DFT results

Formula, Space group, Functional, Remark, Result
Li₂La₃Pb₄, C2/m, r²SCAN, -, imaginary part of the dielectric constant due to interband transitions at 0.5 eV 31; imaginary part of the dielectric constant due to interband transitions at 0.75 eV 19; imaginary part of the dielectric constant due to interband transitions at 1 eV 19; imaginary part of the dielectric constant due to interband transitions at 1.25 eV 21; imaginary part of the dielectric constant due to interband transitions at 1.5 eV 23; imaginary part of the dielectric constant due to interband transitions at 2 eV 18
Sc₃IrIn₂Al₃, P-62m, r²SCAN, -, Sc 3d electron count per atom (filled states) 1.8; centre of gravity of the occupied Sc 3d states with respect to the Fermi energy -1.67 eV; Ir 5d electron count per atom (filled states) 8.1; centre of gravity of the occupied Ir 5d states with respect to the Fermi energy -2.91 eV; In 5s electron count per atom (filled states) 1.1; centre of gravity of the occupied In 5s states with respect to the Fermi energy -6.07 eV
BaBi7Ti6O24, P1, r²SCAN, -, "ratio of bulk to shear moduli (K/G) 1.61; v_l 4.56 km/s; speed of sound (transverse waves) 2.66 km/s; mean sound velocity v_m 2.95 km/s; θ_D 372 K; κ_ph,min 0.99 W/(m K)"
SrSc2Pd9, R-3m, r²SCAN, -, unscreened Drude plasma energy 3.21 eV; lowest of the three principal unscreened plasma energies 2.40 eV; energy of the lowest-lying plasmon 8.45 eV; −Re(ε)/Im(ε) at a wavelength of 633 nm 0.32; solar absorptivity of the opaque material 38 %; visible light transmittance of a 10 nm film 25 %
sodium metaphosphate, P-1, r²SCAN, -, effective mass of holes at an angle of 16° to [111] 10 m_e; effective mass of holes at an angle of 9° to [10−1] 15 m_e
LaCr₂Al₂₀, Fd-3m, r²SCAN, -, "L* 87; CIELAB a* (+ red, − green) 0.00; b* (CIELAB color) 5; chroma (C*_ab) 5"
Ni₂RuIr₂, Immm, r²SCAN, -, magnitude of C_Q(Ru) 27.7 MHz; max. NQR freq. (Ru) 8.32 MHz
CaLaBr₄, C2/c, r²SCAN+rVV10, -, unscreened Drude plasma energy 1.75 eV; lowest of the three principal unscreened plasma energies 0.08 eV; energy of the lowest-lying plasmon 1.21 eV; threshold photon energy ħω_ib for interband absorption 0.39 eV; transparency bandwidth above the plasmon resonance 0.15 eV; solar absorptivity of the opaque material 81 %
Nb2O(PO4)2, Cmce, r²SCAN, -, electron effective mass along the c axis 1.6 m_e; electron effective mass along a 6.6 m_e; electron effective mass along b 6.8 m_e
C₂₄H₂₆Cl₂CoN₄O₁₆, P-1, r²SCAN+rVV10, -, magnitude of C_Q(Cl) 2.03 MHz; max. NQR freq. (Cl) 1.14 MHz
celsian-type BaAl₂Ge₂O₈, -, r²SCAN, -, shear modulus μ 31.2 GPa; Young's modulus (Y) 82.9 GPa; Poisson's coefficient ν 0.33; volumetric mass density 3.89 g cm⁻³; B 79.2 GPa; universal elastic anisotropy (A_U) 0.81
potassium pentafluorobismuthate(III), Pnma, r²SCAN, -, band gap pressure coefficient -53.2 meV/GPa; calculated bandgap volume deformation potential α_V 1.51 eV; calculated dE_g^dir/d ln V 1.51 eV; B 28.4 GPa
Nd₂MgCu₂, P4/mbm, r²SCAN, -, Nd 5d electron count per atom (filled states) 2.6; centre of gravity of the occupied Nd 5d states with respect to the Fermi energy -1.77 eV; Cu 3d electron count per atom (filled states) 9.7; centre of gravity of the occupied Cu 3d states with respect to the Fermi energy -3.29 eV
Ra₂CoMoO₆, Fm-3m, HSE, -, calculated E_gap 3.03 eV
TiTa₃S₆, P6₃22, r²SCAN, -, incompressibility 102 GPa
Li2PdIn, F-43m, r²SCAN, "metallic, and in good metals electrons carry most of the heat", "Wiedemann–Franz estimate of κ_e at T = 300 K 86 W/(m K); ratio of bulk to shear moduli (K/G) 3.03; v_l 3.95 km/s; speed of sound (transverse waves) 1.89 km/s; mean sound velocity v_m 2.13 km/s; θ_D 251 K; κ_ph,min 0.68 W/(m K)"